DFT results

Br₆Li₂Re (P3̄1m); HSE06 hybrid DFT (remark: not the ground state); net spin moment: 0.33 μB per atom